Computed values

1. Sb2O5 (space group Cc): r²SCAN volumetric mass density 4.67 g/cc, E$_{compound}$ − E$_{competing}$ phases 171 meV atom⁻¹, cohesion energy 4.00 eV/atom; vs lab value: Sb2O5 (C2/c): density = 6.7 g/cm³, cohesive energy = 4.2 eV per atom
2. Hf$_2$IrGe (space group Cmc2$_1$): r²SCAN volumetric mass density 14.01 g/cc, E$_{compound}$ − E$_{competing}$ phases 14 meV atom⁻¹, cohesion energy 6.83 eV/atom, electronic density of states at the Fermi level N(E$_F$) 0.32 per eV per atom
3. Y$_2$ZnGe (space group Amm2): r²SCAN volumetric mass density 5.63 g/cc, E$_{compound}$ − E$_{competing}$ phases 28 meV atom⁻¹, cohesion energy 4.14 eV/atom, electronic density of states at the Fermi level N(E$_F$) 0.50 per eV per atom
4. HgAl$_2$Te$_4$ (space group I$\bar{4}$2m): rev-vdW-DF2 volumetric mass density 5.63 g/cc, E$_{compound}$ − E$_{competing}$ phases 9 meV atom⁻¹; vs lab value: HgAl2Te4 (defect chalcopyrite, I-4): density = 5.81 g/cm³ (structure assignment marked uncertain)
5. cupric perrhenate (space group C2/m): r²SCAN volumetric mass density 5.41 g/cc, E$_{compound}$ − E$_{competing}$ phases -67 meV atom⁻¹, cohesion energy 5.34 eV/atom
6. K$_2$ReN$_3$ (space group Cmcm): r²SCAN+rVV10 volumetric mass density 5.17 g/cc, E$_{compound}$ − E$_{competing}$ phases 122 meV atom⁻¹, cohesion energy 4.42 eV/atom
7. Hf$_5$GaSb$_3$ (space group P6$_3$/mcm): GGA-PBE volumetric mass density 11.80 g/cc, cohesion energy 5.29 eV/atom, electronic density of states at the Fermi level N(E$_F$) 0.41 per eV per atom; vs lab value: density = 12.398 g/cm³ (hexagonal, X-ray density)
8. TmO(OH) (space group Pmn2$_1$): optB86b-vdW volumetric mass density 7.63 g/cc, E$_{compound}$ − E$_{competing}$ phases 34 meV atom⁻¹
9. potassium monoferrite (space group R$\bar{3}$m): r²SCAN+U volumetric mass density 4.21 g/cc
10. Cr2VO6 (space group C2/m): r²SCAN+U volumetric mass density 4.80 g/cc, electronic density of states at the Fermi level N(E$_F$) 0.192 per eV per atom
11. Li$_5$GdAg$_4$ (space group C2/m): r²SCAN volumetric mass density 5.72 g/cc, E$_{compound}$ − E$_{competing}$ phases 30 meV atom⁻¹, cohesion energy 2.48 eV/atom, electronic density of states at the Fermi level N(E$_F$) 0.38 per eV per atom
12. B2 TaRu (space group Pm$\bar{3}$m): GGA-PBE volumetric mass density 14.65 g/cc, cohesion energy 7.72 eV/atom, electronic density of states at the Fermi level N(E$_F$) 1.74 per eV per atom; vs lab value: TaRu (L1_0, P4/mmm): density = 14.83 g/cm³
13. Sr2CrRuO6 (space group P-3m1): r²SCAN volumetric mass density 5.84 g/cc, E$_{compound}$ − E$_{competing}$ phases 16 meV atom⁻¹, cohesion energy 5.45 eV/atom
14. GdAl2Ge2 (space group P-3m1): r²SCAN volumetric mass density 5.64 g/cc, E$_{compound}$ − E$_{competing}$ phases -47 meV atom⁻¹, cohesion energy 4.27 eV/atom, electronic density of states at the Fermi level N(E$_F$) 0.33 per eV per atom
15. InNbF$_6$ (space group Fm$\bar{3}$m): GGA-PBE volumetric mass density 2.50 g/cc, E$_{compound}$ − E$_{competing}$ phases -89 meV atom⁻¹, cohesion energy 4.88 eV/atom
16. UV$_2$O$_6$ (space group P$\bar{1}$): r²SCAN+U volumetric mass density 6.98 g/cc, E$_{compound}$ − E$_{competing}$ phases 5 meV atom⁻¹
17. barium hexafluorostannate (space group P6$_3$/mmc): GGA-PBE volumetric mass density 3.18 g/cc, E$_{compound}$ − E$_{competing}$ phases 11 meV atom⁻¹, cohesion energy 4.56 eV/atom
18. Ta$_5$W$_2$Os$_2$Cu (space group R$\bar{3}$m): GGA-PBE volumetric mass density 17.39 g/cc, E$_{compound}$ − E$_{competing}$ phases 52 meV atom⁻¹, cohesion energy 7.98 eV/atom, electronic density of states at the Fermi level N(E$_F$) 0.29 per eV per atom
19. titanium nitride bromide (space group Pca2$_1$): r²SCAN+rVV10 volumetric mass density 3.43 g/cc, E$_{compound}$ − E$_{competing}$ phases 156 meV atom⁻¹, cohesion energy 5.22 eV/atom
20. La$_2$CoTiO$_6$ (space group P2$_1$/c): r²SCAN+U volumetric mass density 6.45 g/cc, E$_{compound}$ − E$_{competing}$ phases -31 meV atom⁻¹
21. Ir$_3$HgB$_2$ (space group P6/mmm): r²SCAN volumetric mass density 16.74 g/cc, cohesion energy 5.71 eV/atom, electronic density of states at the Fermi level N(E$_F$) 0.23 per eV per atom
22. lithium gallium sulfide (space group Pmc2$_1$): vdW-DF3-opt2 volumetric mass density 2.94 g/cc, E$_{compound}$ − E$_{competing}$ phases 10 meV atom⁻¹; vs lab value: LiGaS2 (Pna21): density = 2.94 g/cm³ (calculated X-ray density)
23. tungsten(IV) selenide (space group P6$_3$/mmc): r²SCAN+D4 volumetric mass density 8.70 g/cc, E$_{compound}$ − E$_{competing}$ phases 12 meV atom⁻¹; vs lab value: WSe2 (hexagonal, P63/mmc): density = 9 g/cm³
24. ZnMnF$_5$ (space group C2/c): r²SCAN+U volumetric mass density 4.04 g/cc, E$_{compound}$ − E$_{competing}$ phases 34 meV atom⁻¹